Simulation summary

AuKRbSb (Ama2); r2SCAN+rVV10; volume 35 Å³ per atom